Calculated properties

Compound & Space group & System & Functional & Remark & Result \\
\hline
LiBa2RuO6 & Fm-3m & (110) surface, 11.3 Å film & DFT (r2SCAN) & - & average DOS within approximately ±0.2 eV of the Fermi level 0.396 states/eV per atom; spin polarisation in the vicinity of the Fermi level 98.44 %; maximum spin magnetic moment on a single atom 0.787 μ_B \\
(10$\bar{1}$0)-oriented Sc$_{3}$AgIn$_{2}$ surface & P$\bar{3}$m1, trigonal & 12.8-Å-thick slab & BEEF-vdW & - & average DOS within approximately ±0.2 eV of the Fermi level 1.021 states/eV per atom \\
(110)-oriented Ta$_{4}$MoCr surface & P4/mmm, tetragonal & 8.9-Å-thick slab & DFT (PBEsol) & - & average DOS within approximately ±0.2 eV of the Fermi level 0.953 states/eV per atom \\
HfAgZn & - & (100) thin film, roughly 8 angstroms thick, using the ordered phase's crystallographic axes, outermost silver atoms replaced by copper & vdW-DF & - & average DOS within approximately ±0.2 eV of the Fermi level 0.896 states/eV per atom \\
Zr2CoSi2 & C2/m & (010) surface, 3.8 Å film & DFT (PBEsol) & - & average DOS within approximately ±0.2 eV of the Fermi level 1.091 states/eV per atom \\
TaCu & - & (101) thin film, ~10 Å slab cut parallel to {221} of the cubic parent structure, with Ni occupying the outermost Cu sites & DFT (r2SCAN) & - & average DOS within approximately ±0.2 eV of the Fermi level 0.755 states/eV per atom \\
(100)-oriented LaRhPdP$_{2}$ surface & P4/nmm, tetragonal & 6.3-Å-thick slab & r2SCAN+SOC & - & average DOS within approximately ±0.2 eV of the Fermi level 0.568 states/eV per atom \\
Ba3Au4 & Immm & (100) surface, 10.9 Å film & HISS & - & average DOS within approximately ±0.2 eV of the Fermi level 0.515 states/eV per atom \\
Fe2IrRh6 & C2/m & (001) surface, 12.9 Å film & hybrid DFT (HSE06) & - & average DOS within approximately ±0.2 eV of the Fermi level 0.666 states/eV per atom; spin polarisation in the vicinity of the Fermi level -0.58 %; maximum spin magnetic moment on a single atom 3.652 μ_B \\
Pd5Zn & P-62m & (10-10) surface, 16.3 Å film & DFT (PBEsol) & - & average DOS within approximately ±0.2 eV of the Fermi level 1.537 states/eV per atom \\
Sc3AsS2 & P-3m1 & - & v2-sregTM & - & average DOS within approximately ±0.2 eV of the Fermi level 0.455 states/eV per atom \\
YZn2Ga2 & I4/mmm & - & hybrid DFT (HSE06) & - & average DOS within approximately ±0.2 eV of the Fermi level 0.193 states/eV per atom \\
orthorhombic gersdorffite (nickel arsenic sulfide) & - & (010) facet, 11.2-Å-thick slab & r2SCAN+rVV10 & - & average DOS within approximately ±0.2 eV of the Fermi level 0.566 states/eV per atom \\
NiSn3 & P63/m & (0001) surface, 5.9 Å film & DFT (r2SCAN) & doubtful & average DOS within approximately ±0.2 eV of the Fermi level 0.547 states/eV per atom \\
(110)-oriented TiTa$_{4}$W$_{5}$ surface & P4/mmm, tetragonal & 4.5-Å-thick slab & DFT (r2SCAN) & doubtful & average DOS within approximately ±0.2 eV of the Fermi level 1.413 states/eV per atom \\
(001)-oriented Au$_{5}$Cu$_{2}$ surface & C2/c, monoclinic & 10.9-Å-thick slab & HSE03 & doubtful: the cells may differ in a second way, such as a distortion that only some of them made, so their differences needn't come from the stated change & average DOS within approximately ±0.2 eV of the Fermi level 0.221 states/eV per atom \\
(110)-oriented PtAgCu$_{2}$ surface & P4/mmm, tetragonal & 3.9-Å-thick slab & r2SCAN+SOC & doubtful & average DOS within approximately ±0.2 eV of the Fermi level 0.485 states/eV per atom \\
(001)-oriented YRuO$_{3}$ surface & Pnma, orthorhombic & 7.7-Å-thick slab & DFT (r2SCAN) & - & average DOS within approximately ±0.2 eV of the Fermi level 0.231 states/eV per atom; spin polarisation in the vicinity of the Fermi level -96.62 % \\
VCrRuGa & F$\bar{4}$3m, cubic & - & SCAN+rVV10 & doubtful & average DOS within approximately ±0.2 eV of the Fermi level 0.518 states/eV per atom; mean magnitude of the group velocity on the Fermi surface 2.983 10⁵ m/s; spin polarisation in the vicinity of the Fermi level -92.67 %; maximum spin magnetic moment on a single atom 2.707 μ_B \\
(110)-oriented Pd$_{3}$CuIn$_{2}$ surface & P4/mmm, tetragonal & 9.2-Å-thick slab & hybrid DFT (HSE06) & - & average DOS within approximately ±0.2 eV of the Fermi level 0.352 states/eV per atom \\
AuAsTe & C2/m & (100) surface, 5.9 Å film & MS0 & doubtful & average DOS within approximately ±0.2 eV of the Fermi level 0.401 states/eV per atom \\
(100)-oriented Ba$_{3}$Al$_{2}$Sn$_{2}$ surface & Immm, orthorhombic & 9.1-Å-thick slab & DFT (PBEsol) & - & average DOS within approximately ±0.2 eV of the Fermi level 0.875 states/eV per atom \\
(110)-oriented MoPt$_{4}$ surface & I4/mmm, tetragonal & 7.7-Å-thick slab & r2SCAN+SOC & - & average DOS within approximately ±0.2 eV of the Fermi level 0.991 states/eV per atom \\
Ag5Al2 & I4/mmm & (110) surface, 4.3 Å film & DFT (PBEsol) & doubtful & average DOS within approximately ±0.2 eV of the Fermi level 0.421 states/eV per atom \\
Ti2RhS4 & C2/m & (110) surface, 9.7 Å film & r2SCAN-L & - & average DOS within approximately ±0.2 eV of the Fermi level 0.486 states/eV per atom \\
ZrS (zirconium monosulfide) & - & (100) thin film, about 9 Å thick, with oxygen in place of the outermost sulfur & DFT (PBEsol) & - & average DOS within approximately ±0.2 eV of the Fermi level 0.670 states/eV per atom \\
(100)-oriented MgHf$_{2}$Ni$_{2}$ surface & P4/mbm, tetragonal & 7.2-Å-thick slab & r2SCAN+rVV10 & - & average DOS within approximately ±0.2 eV of the Fermi level 0.754 states/eV per atom \\
ordered CoGe$_{0.2}$Si$_{0.8}$ & P4/m, tetragonal & - & BLYP & - & average DOS within approximately ±0.2 eV of the Fermi level 0.644 states/eV per atom \\
InSnSb & R3m & - & hybrid DFT (HSE06) & - & average DOS within approximately ±0.2 eV of the Fermi level 0.379 states/eV per atom \\
BaCuSi & P4/nmm, tetragonal & - & DFT (r2SCAN) & - & average DOS within approximately ±0.2 eV of the Fermi level 0.482 states/eV per atom \\
(100)-oriented UWC$_{2}$ surface & Pnma, orthorhombic & 11.2-Å-thick slab & LDA (VWN) & - & average DOS within approximately ±0.2 eV of the Fermi level 1.236 states/eV per atom \\
(001)-oriented TiNb surface & P4/nmm, tetragonal & 12.9-Å-thick slab & DFT (r2SCAN) & - & average DOS within approximately ±0.2 eV of the Fermi level 1.401 states/eV per atom \\